DFT results

With r2SCAN meta-GGA, we obtain for the (110) surface of Sc2CuGa3 in Pmm2 an E_surf of 1.29 J m⁻². Calculations on the (1 0 1) face of orthorhombic RbVO₃ in Pbcm, orthorhombic with r²SCAN+rVV10 (remark: perhaps lowered by a distortion) yield an E_surf of 0.51 J m⁻². Calculations on the (1 0 2) face of orthorhombic ThNbGe₂ in Pnma, orthorhombic with r²SCAN+rVV10 yield an E_surf of 1.65 J m⁻². Calculations on the (0 0 1) face of monoclinic SrSn₃Se₄ in Pm, monoclinic with r2SCAN meta-GGA (remark: may be polar) yield an E_surf of 0.23 J m⁻². With r2SCAN meta-GGA, we obtain for the (1 1 2) face of tetragonal ThRhSi₃ in I4mm, tetragonal an E_surf of 1.36 J m⁻². With r2SCAN meta-GGA, we obtain for the (202̄1) face of hexagonal Nb₂Co₃Ga in P6₃/mmc, hexagonal an E_surf of 2.52 J m⁻². With r2SCAN meta-GGA, we obtain for the (1 3 1) face of orthorhombic DyNiSi₂ in Cmcm, orthorhombic (spin-restricted) an E_surf of 1.46 J m⁻². Calculations on the (0 1 1) face of monoclinic HfW₂O₈ in P2/c, monoclinic with r2SCAN meta-GGA (remark: perhaps lowered by a distortion) yield an E_surf of 0.40 J m⁻². With r²SCAN+rVV10, we obtain for the (1 0 0) face of monoclinic AsN₉ in P2₁/c, monoclinic an E_surf of 0.19 J m⁻². Calculations on the (001) surface of Y4Pt3Ga in Pm with r2SCAN meta-GGA yield an E_surf of 1.19 J m⁻². With r²SCAN+rVV10, we obtain for the (1 0 0) face of tetragonal BeSiSb₂ in I4̄2d, tetragonal an E_surf of 0.95 J m⁻². With r²SCAN+rVV10, we obtain for the (1 1 1) face of orthorhombic Sc₃InS in Pnma, orthorhombic an E_surf of 1.41 J m⁻².